| Compound | Case | Theory | Shortest chlorine–molybdenum distance, from the molecule to the surface [Å] | Nearest molecule-to-surface Mo-Mo distance [Å] | Height of the precursor Mo atom above the topmost heavy atom of the undisturbed layer [Å] | net Bader charge on the adsorbed molecule [e] |
|---|---|---|---|---|---|---|
| bare Mo(110) surface | MoCl5 adsorbed on a full inhibitor layer of benzenethiol (bound by PhSH → C6H5* + S* + ½ H2; 2.0 per nm²), less one molecule per cell,, simulation cell cross-section 1.54 nm² | r²SCAN+rVV10 | 2.43 | 2.67 | -0.1 | -1.77 |